Calculated properties

a-GaZnO (Ga:Zn = 1:1), O atom (bonded to 3 Ga and 1 Zn; 3.11 Å from the defect) at an O vacancy (charge 0; the missing O was bonded to 2 Ga and 1 Zn; nearest metals Ga at 1.5 Å, Ga at 1.7 Å, Ga at 3.5 Å, Ga at 3.6 Å and Zn at 3.6 Å) by LAK on r2SCAN geometries (remark: such values missed their lab check; a learned potential made the glass; includes a lasting rearrangement of the glass) => quadrupole coupling C_Q of ¹⁷O 3.84 MHz
a-GaZnO (Ga:Zn = 1:2), O atom (bonded to 1 Ga and 3 Zn; 3.42 Å from the defect) at an O vacancy (charge +2; the missing O was bonded to 4 Zn; nearest metals Zn at 2.4 Å, Zn at 2.5 Å, Zn at 2.7 Å, Zn at 2.8 Å and Zn at 3.2 Å) by DFT (r2SCAN) (remark: such values missed their lab check; a learned potential made the glass) => quadrupole coupling C_Q of ¹⁷O 3.18 MHz, field-gradient asymmetry η 0.28